Simulation summary

NiAs-type nickel bismuthide (P6_3/mmc, #194) | r2SCAN (remark: without LO-TO splitting) | highest Γ-point phonon frequency: 208 cm⁻¹
orthorhombic BiF3 (bismuth trifluoride) (Pnma, #62) | r2SCAN (remark: without LO-TO splitting) | highest Γ-point phonon frequency: 461 cm⁻¹